* clean Ru(0001) surface, reaction [C6H17N2Si]* + HfCl4 → Cl* + [C6H17N2Si]HfCl3* at a full inhibitor layer of bis(dimethylamino)dimethylsilane (bound by SiMe2(NMe2)2 → SiC6H17N2* + ½ H2; 1.9 per nm²), lateral cell area 1.57 nm², under 10 Pa of gas: transition-state theory on optB88-vdW//r²SCAN+rVV10 (remark: not checked against measurements; from a constrained structure, not a true saddle; the constraint may raise the top; with estimated vibrations) log10 of the forward rate constant from the adsorbed state (s⁻¹) at 250 °C 2.0
* clean Pt(111) surface, reaction Hacac → C5H7O2* + H* (by C-H scission, with further changes of bonds; Hacac = acetylacetone (enol)), lateral cell area 1.07 nm², under 10 Pa of gas: transition-state theory on optB88-vdW//r²SCAN+rVV10 (remark: r2SCAN+rVV10 missed its lab check on sticking probabilities; its electronic state is in doubt; with estimated vibrations) log10 of the forward rate constant from the adsorbed state (s⁻¹) at 250 °C 6.7
* amorphous SiO₂ with 4.1×10¹⁴ OH/cm², reaction O-H* + MoOF4 → O-MoF4(OH)*, lateral cell area 1.45 nm², under 10 Pa of gas: transition-state theory on ωB97M-V//r²SCAN+rVV10 (remark: r2SCAN+rVV10 missed its lab check on sticking probabilities; one patch of a glass that a learned potential made; the slab has a lower form; with estimated vibrations) log10 of the forward rate constant from the adsorbed state (s⁻¹) at 250 °C 4.0
* amorphous Al₂O₃ with 7.2×10¹⁴ OH/cm², reaction O-H* + MoCl5 → O-MoCl4* + HCl at a full inhibitor layer of CF3C2H4SH (bound by CF3C2H4SH + OH* → C3H4SF3* + H2O; 2.7 per nm²), lateral cell area 1.11 nm², under 10 Pa of gas: transition-state theory on HSE06-D3(BJ)//r²SCAN+rVV10 (remark: not checked against measurements; an unconfirmed saddle; one patch of a glass that a learned potential made; other bonds change too; the slab has a lower form; with estimated vibrations) log10 of the forward rate constant from the adsorbed state (s⁻¹) at 400 °C -2.4
* clean W(110) surface, reaction Mo(C6H6)2 → Mo(C6H6)* + C6H6* at a full inhibitor layer of acetic acid (bound by AcOH → C2H3O2* + ½ H2; 7.4 per nm²), lateral cell area 1.48 nm², under 10 Pa of gas: transition-state theory on rev-vdW-DF2//r²SCAN+rVV10 (remark: not checked against measurements; a surface atom is drawn up, over an unknown barrier; from a constrained structure, not a true saddle; includes a rearrangement of the surface; its electronic state is in doubt; the inhibitors move aside, over an unknown barrier; with estimated vibrations) log10 of the forward rate constant from the adsorbed state (s⁻¹) at 250 °C -79.1
* NH₂/NH-terminated amorphous Si₃N₄ (4.3 NH₂/nm², 4.3 NH/nm²), reaction Ru(PhEt)(Et-chd) → Ru(PhEt)* + Et-chd (Ru(PhEt)(Et-chd) = (1-ethyl-1,4-cyclohexadiene)(ethylbenzene)ruthenium) at a full inhibitor layer of acetylacetone (enol) (bound by Hacac + NH2* → C5H7O2* + NH3; 3.4 per nm²), lateral cell area 1.16 nm², under 10 Pa of gas: transition-state theory on HSE06-D3(BJ)//r²SCAN+rVV10 (remark: not checked against measurements; crowded by its periodic images; from a constrained structure, not a true saddle; its edge-sharing tetrahedra may be unusually reactive; one patch of a glass that a learned potential made; the slab has a lower form; with estimated vibrations) log10 of the forward rate constant from the adsorbed state (s⁻¹) at 250 °C -39.0
* H-capped silicon (100)-(2×1) surface, one H on each atom of the dimers, reaction Si-H* + PH3 → Si-PH2* + H2, lateral cell area 1.18 nm², under 10 Pa of gas: transition-state theory on HSE06-D3(BJ)//r²SCAN+rVV10 (remark: r2SCAN+rVV10 missed its lab check on sticking probabilities; with estimated vibrations) log10 of the forward rate constant from the adsorbed state (s⁻¹) at 250 °C -8.7
* amorphous Ta₂O₅ with 4.7×10¹⁴ OH/cm², reaction O-H* + MoCl5 → O-MoCl4* + HCl at a full inhibitor layer of ethanol (bound by EtOH + OH* → C2H5O* + H2O; 4.7 per nm²), less one molecule per cell,, lateral cell area 1.27 nm², under 10 Pa of gas: transition-state theory on rev-vdW-DF2//r²SCAN+rVV10 (remark: not checked against measurements; a surface atom is drawn up, over an unknown barrier; from a constrained structure, not a true saddle; one patch of a glass that a learned potential made; the slab has a lower form; the top may be a constrained point on the way into the layer; with estimated vibrations) log10 of the forward rate constant from the adsorbed state (s⁻¹) at 400 °C 6.0
* amorphous HfO₂ with 6.7×10¹⁴ OH/cm², reaction Ti(NMe2)4 → Ti(NMe2)3* + NMe2* (Ti(NMe2)4 = tetrakis(dimethylamido)titanium), lateral cell area 1.19 nm², under 10 Pa of gas: transition-state theory on rev-vdW-DF2//r²SCAN+rVV10 (remark: this method missed its lab check on sticking probabilities; a lower path may exist; includes a rearrangement of the surface; one patch of a glass that a learned potential made; with estimated vibrations) log10 of the forward rate constant from the adsorbed state (s⁻¹) at 250 °C 1.6
* clean Cu(111) surface, reaction Ru(EtCp)2 → Ru(EtCp)* + EtCp* (Ru(EtCp)2 = bis(ethylcyclopentadienyl)ruthenium) at a full inhibitor layer of CF3COOH (bound by CF3COOH → C2O2F3* + ½ H2; 6.1 per nm²), less one molecule per cell,, lateral cell area 1.48 nm², under 10 Pa of gas: transition-state theory on optB88-vdW//r²SCAN+rVV10 (remark: not checked against measurements; a surface atom is drawn up, over an unknown barrier; from a constrained structure, not a true saddle; the adsorbed precursor is ionized, so this holds only at about one per cell; the inhibitors move aside, over an unknown barrier; with estimated vibrations) log10 of the forward rate constant from the adsorbed state (s⁻¹) at 250 °C -23.8
* amorphous InGaZnO4 with 6.9 OH per nm², reaction [C6H6N]* + Hf(NMe2)4 → NMe2* + [C6H6N]Hf(NMe2)3 (Hf(NMe2)4 = tetrakis(dimethylamido)hafnium) at a full inhibitor layer of aniline (bound by aniline + OH* → C6H6N* + H2O; 4.3 per nm²), less one molecule per cell,, 1.16 nm² cell, gas at 10 Pa: transition-state theory on optB88-vdW//r²SCAN+rVV10 (remark: not checked against measurements; may be too low, as electrons probably enter the slab's coarsely sampled conduction band; one patch of a glass that a learned potential made; the slab has a lower form; with estimated vibrations) log10 of the forward rate constant from the adsorbed state (s⁻¹) at 250 °C -15.3
* clean TiN(100) surface, reaction HfCp2Me2 → Hf(C5H5)2Me* + Me* (HfCp2Me2 = bis(cyclopentadienyl)dimethylhafnium), lateral cell area 1.16 nm², under 10 Pa of gas: transition-state theory on optB88-vdW//r²SCAN+rVV10 (remark: r2SCAN+rVV10 missed its lab check on sticking probabilities) log10 of the forward rate constant from the adsorbed state (s⁻¹) at 250 °C 2.5